Calculated properties

Sr$_{2}$Mg$_{2}$Sb$_{3}$ in P$\bar{1}$, triclinic, neutral strontium monovacancy ($\mathrm{V_{Sr}}$) (11-fold site), 28-atom cell
functional: DFT (PBEsol)
calculated widest gap near the Fermi level: 0.336 eV
calculated gap between filled and empty levels: 0.000 eV

Ag$_{3}$Ga$_{2}$AlSe$_{6}$ in I$\bar{4}$, tetragonal, cadmium substituting for gallium ($\mathrm{Cd_{Ga}}$) (site 2 of 3), 1 in 4
functional: hybrid DFT (HSE06)
calculated widest gap near the Fermi level: 1.638 eV
calculated gap between filled and empty levels: 0.000 eV

HfRu$_{2}$FeC in P4/mmm, tetragonal
functional: DFT (r2SCAN)
remark: doubtful: a missing or small moment may come from starting with too little spin, or none
density of states within about 0.4 eV of the Fermi level: 0.427 states/eV per atom

Pt$_{3}$Ag$_{5}$ in Cmmm, orthorhombic
functional: PBEsol+SOC
density of states within about 0.4 eV of the Fermi level: 0.595 states/eV per atom

Ca$_{2}$Ir$_{2}$InSn$_{3}$ in Cm, monoclinic
functional: DFT (r2SCAN)
lattice constant a: 10.79 Å
lattice constant b: 4.363 Å
lattice constant c: 7.572 Å
density: 8.717 g/cm³
mean distance to the nearest neighbour: 2.798 Å
β of the conventional cell: 90.32 °

Sr$_{8}$Sn$_{6}$SiGe in Fmm2, orthorhombic
functional: DFT (LDA)
remark: doubtful: it includes the strain energy of another functional's geometry
formation energy: -0.75 eV/atom

LaTe$_{2}$S in Cmcm, orthorhombic, two-dimensional structure, 2 layers
functional: r2SCAN+D4
remark: doubtful
work function: 4.88 eV

(100) WMoIrAg surface in Pmma, orthorhombic, 8.9 Å film
functional: DFT (PBEsol)
density of states within about 0.2 eV of the Fermi level: 0.829 states/eV per atom

VC in P-6m2
functional: DFT (r2SCAN)
net magnetic moment: 0.41 μB/atom

(110) Pb$_{3}$S$_{2}$I$_{2}$ surface in C2/m, monoclinic, 12.3 Å film
functional: WC
remark: doubtful: it includes the strain energy of another functional's geometry
surface energy: 0.22 J/m2

AlInSe$_{5}$ in Cc, monoclinic
functional: HSE06+D3
mean distance from In to its 4 nearest neighbours: 2.609 Å
mean distance from Al to its 4 nearest neighbours: 2.435 Å

(001) AgZn$_{4}$ surface in C2/m, monoclinic, 16.5 Å film
functional: vdW-DF3-opt2
calculated band gap: 0.00 eV

Ca$_{2}$Ir$_{4}$Ga$_{3}$Al in P$\bar{4}$m2, tetragonal
functional: r2SCAN+SOC
density of states within about 0.4 eV of the Fermi level: 0.382 states/eV per atom

In$_{2}$GaAsSb$_{2}$ in I$\bar{4}$m2, tetragonal, neutral antimony monovacancy ($\mathrm{V_{Sb}}$), 30-atom cell, from the pure elements
functional: DFT (PBEsol)
remark: doubtful
formation energy: 2.19 eV

RbGaP in C2/m
functional: DFT (PBEsol)
mean electron effective mass: 0.22 m_e

(010) TiMo$_{3}$ surface in Immm, orthorhombic, 4.4 Å film
functional: DFT (LDA)
remark: doubtful: it includes the strain energy of another functional's geometry
surface energy: 3.08 J/m2

MoPt$_{2}$Cu in P4/mmm, tetragonal
functional: HISS
density of states within about 0.2 eV of the Fermi level: 0.386 states/eV per atom
mean Fermi velocity: 7.058 10⁵ m/s

CaRh$_{2}$Si$_{2}$ in I4/mmm, tetragonal
functional: hybrid DFT (HSE06)
calculated band gap: 0.00 eV

TaPt2 in Pnma, (001) surface, 17.0 Å film
functional: HISS
density of states within about 0.2 eV of the Fermi level: 0.322 states/eV per atom

BaLa$_{2}$RuO$_{6}$ in R$\bar{3}$, rhombohedral, lutetium substituting for lanthanum ($\mathrm{Lu_{La}}$), 1 in 8
functional: DFT (PBEsol)
lattice constant a: 6.206 Å
lattice constant c: 13.79 Å
mean distance from the doped site to its 6 nearest neighbours: 2.253 Å
change in volume per atom: -1.396 %

Sc3Pt2Ga3 in P-62m, (10-10) surface, 12.2 Å film
functional: MACE-MPA-0 (machine-learned potential)
surface energy: 1.42 J/m2

(11$\bar{2}$0) MgPb$_{3}$S$_{2}$Se$_{2}$ surface in R3m, rhombohedral, 10.3 Å film
functional: hybrid DFT (HSE06)
calculated band gap: 1.21 eV

YCu$_{4}$P$_{2}$ in P4$_{2}$/mnm, tetragonal
functional: DFT (r2SCAN)
density of states within about 0.4 eV of the Fermi level: 0.263 states/eV per atom

Co$_{8}$Ni$_{3}$ in C2/m, monoclinic
functional: EAM (force field)
volume: 11.1 Å³/atom

VPt2S4Te2 in P-1
functional: rVV10
density of states within about 0.4 eV of the Fermi level: 0.415 states/eV per atom
spin polarisation near the Fermi level: 55.42 %
largest spin moment on one atom: 1.308 μB

Sc$_{3}$Zn$_{4}$SnSi in P$\bar{6}$, hexagonal
functional: DFT (r2SCAN)
density: 5.674 g/cm³
mean distance to the nearest neighbour: 2.643 Å
lattice constant a: 6.630 Å
lattice constant c: 4.175 Å
mean distance from Si to its 9 nearest neighbours: 2.713 Å
mean distance from Sn to its 9 nearest neighbours: 2.851 Å

NiAl$_{7}$ in Fm$\bar{3}$m, cubic, copper substituting for nickel ($\mathrm{Cu_{Ni}}$), 1 in 4
functional: rVV10
substitution energy: 0.60 eV

rock-salt quicklime
functional: HSEsol
calculated band gap: 5.20 eV
measured: band gap = 7.0 eV (NaCl type, approximate value)

chalcopyrite magnesium germanium phosphide, silver substituting for magnesium ($\mathrm{Ag_{Mg}}$), 1 in 10
functional: AM05
remark: doubtful: it includes the strain energy of another functional's geometry
substitution energy: 1.79 eV

(010) RaS$_{2}$ surface in C2/c, monoclinic, 4.8 Å film
functional: DFT (PBEsol)
surface energy: 0.42 J/m2

Pb$_{2}$AsI in R3m, rhombohedral, sulfur substituting for arsenic ($\mathrm{S_{As}}$), 1 in 7
functional: hybrid DFT (HSE06)
density of states within about 0.4 eV of the Fermi level: 0.182 states/eV per atom

Ti$_{2}$NbPd$_{8}$ in C2/m, monoclinic
functional: DFT (r2SCAN)
density of states within about 0.4 eV of the Fermi level: 0.543 states/eV per atom